PBE+U predicts that MgNi4O5 (No. 123) has a formation energy of -1.6 eV per atom. PBEsol gives a freestanding sheet of BiSbSe3 (+2.25% biaxial strain in its plane) (remark: without LO-TO splitting) a highest zone-center phonon of 188 cm⁻¹. PET-OMAD-S (machine-learned potential) gives CuCd4As3 (No. 187) a formation energy of 0.2 eV per atom. WC gives TiTaC2 (No. 166) (+2% uniaxial strain along [0001], other dimensions held) a density of states within about 0.2 eV of the Fermi level of 0.303 states/eV per atom and a mean Fermi velocity of 6.728 10⁵ m/s.